DFT results

## Ta impurity at the Σ9 (221)[11̄0] symmetric tilt grain boundary in face-centered cubic Ir, most stable site, one solute atom per 0.89 nm²
DFT-r2SCAN results
nearest Ir neighbour distance from the Ta solute: 2.65 angstrom
net Bader charge of the Ta solute: 1.79 e
Ta solute Voronoi volume: 14.3 Å^3